Computed values

amorphous In-Zn oxide (In:Zn = 1:3), Zn atom (bonded to 4 O; 3.82 Å from the defect) at interstitial H (charge +1; as a hydroxyl; nearest metals Zn at 2.3 Å, Zn at 2.4 Å, Zn at 2.4 Å, Zn at 2.6 Å and Zn at 2.6 Å) | DFT (r2SCAN) (remark: such values missed their lab check; a learned potential made the glass; the sign means little, as η is near 1) | quadrupole coupling C_Q of ⁶⁷Zn: 17.7 MHz | field-gradient asymmetry η: 0.90